First-principles data

formula & symmetry & case & theory & result \\
\hline
hexagonal BaMg$_{3}$Te & No. 187 & wavelength: 532, thickness: 10 & GGA-PBEsol & C*$_{ab}$ 6; solar absorptivity of a planar surface 43 %; visible light transmittance of a film 10 nm thick 38 %; spectral bandwidth of optical hyperbolicity 0.00 eV; 532 nm reflectivity contrast between light polarizations 11 points \\
cubic Ca$_{3}$In$_{4}$Ni$_{4}$ & No. 217 & wavelength: 633, thickness: 10 & r²SCAN & C*$_{ab}$ 6; solar absorptivity of a planar surface 41 %; visible light transmittance of a film 10 nm thick 30 %; spectral bandwidth of optical hyperbolicity 0.00 eV; 633 nm reflectivity contrast between light polarizations 0 points \\
cubic CScTc$_{3}$ & No. 221 & wavelength: 450, thickness: 10 & GGA-PBEsol & C*$_{ab}$ 10; solar absorptivity of a planar surface 42 %; visible light transmittance of a film 10 nm thick 22 %; spectral bandwidth of optical hyperbolicity 0.00 eV; 450 nm reflectivity contrast between light polarizations 0 points \\
cubic GeMgPt & No. 216 & wavelength: 633, thickness: 10 & GGA-PBEsol & C*$_{ab}$ 45; solar absorptivity of a planar surface 27 %; luminous transmittance T$_{lum}$ at a film thickness of 10 nm 60 %; spectral bandwidth of optical hyperbolicity 0.00 eV \\
Ca2GeAsN2 & P4mm & wavelength: 633, thickness: 20 & r²SCAN & C*$_{ab}$ 9; solar absorptivity of a planar surface 44 %; luminous transmittance T$_{lum}$ at a film thickness of 20 nm 48 %; spectral bandwidth of optical hyperbolicity 1.26 eV \\
ZnSi5P4 & I4/m & wavelength: 532, thickness: 10 & GGA-PBEsol & C*$_{ab}$ 3; solar absorptivity of a planar surface 26 %; visible light transmittance of a film 10 nm thick 7 %; spectral bandwidth of optical hyperbolicity 0.00 eV; 532 nm reflectivity contrast between light polarizations 1 points \\
tetragonal In$_{2}$Mg & No. 141 & wavelength: 633, thickness: 10 & GGA-PBE & C*$_{ab}$ 0.00; solar absorptivity of a planar surface 10 %; luminous transmittance T$_{lum}$ at a film thickness of 10 nm 18 %; spectral bandwidth of optical hyperbolicity 0.00 eV \\
Hf2Zr2B2Cl3 & R3m & wavelength: 633, thickness: 10 & r²SCAN & C*$_{ab}$ 12; solar absorptivity of a planar surface 57 %; luminous transmittance T$_{lum}$ at a film thickness of 10 nm 52 %; spectral bandwidth of optical hyperbolicity 0.22 eV \\
Ca2Pd & P-62m & wavelength: 633, thickness: 10 & GGA-PBEsol & C*$_{ab}$ 14; solar absorptivity of a planar surface 39 %; visible light transmittance of a film 10 nm thick 45 %; spectral bandwidth of optical hyperbolicity 0.00 eV; 633 nm reflectivity contrast between light polarizations 5 points \\
orthorhombic CuScSi & No. 62 & wavelength: 633, thickness: 10 & GGA-PBE & C*$_{ab}$ 5; solar absorptivity of a planar surface 47 %; luminous transmittance T$_{lum}$ at a film thickness of 10 nm 27 %; spectral bandwidth of optical hyperbolicity 0.00 eV \\
cubic OsTcZr$_{2}$ & No. 225 & wavelength: 633, thickness: 10 & r²SCAN & C*$_{ab}$ 5; solar absorptivity of a planar surface 44 %; visible light transmittance of a film 10 nm thick 16 %; spectral bandwidth of optical hyperbolicity 0.00 eV; 633 nm reflectivity contrast between light polarizations 0 points \\
SrMg3Ga & P4/nmm & wavelength: 300, thickness: 10 & GGA-PBEsol & C*$_{ab}$ 6; solar absorptivity of a planar surface 29 %; luminous transmittance T$_{lum}$ at a film thickness of 10 nm 17 %; spectral bandwidth of optical hyperbolicity 0.00 eV \\
tetragonal H$_{4}$Mg$_{2}$NiTi & No. 123 & wavelength: 1064, thickness: 10 & GGA-PBEsol & C*$_{ab}$ 7; solar absorptivity of a planar surface 42 %; visible light transmittance of a film 10 nm thick 35 %; spectral bandwidth of optical hyperbolicity 0.00 eV; 1064 nm reflectivity contrast between light polarizations 4 points \\
tetragonal BaNRh & No. 123 & wavelength: 633, thickness: 10 & r²SCAN+D3 & C*$_{ab}$ 4; solar absorptivity of a planar surface 51 %; luminous transmittance T$_{lum}$ at a film thickness of 10 nm 60 %; spectral bandwidth of optical hyperbolicity 0.93 eV \\
orthorhombic N$_{7}$Nb$_{5}$ & No. 71 & wavelength: 633, thickness: 200 & GGA-PBEsol & C*$_{ab}$ 6; solar absorptivity of a planar surface 51 %; visible light transmittance of a film 200 nm thick 0.0 %; spectral bandwidth of optical hyperbolicity 0.22 eV; 633 nm reflectivity contrast between light polarizations 14 points \\
cubic LuMgPd$_{2}$ & No. 225 & wavelength: 633, thickness: 10 & GGA-PBEsol & C*$_{ab}$ 24; solar absorptivity of a planar surface 28 %; visible light transmittance of a film 10 nm thick 50 %; spectral bandwidth of optical hyperbolicity 0.00 eV; 633 nm reflectivity contrast between light polarizations 0 points; mean absorption cross section per unit volume of a small sphere in water at wavelengths from 400 to 700 nm 38.4 μm² per μm³ \\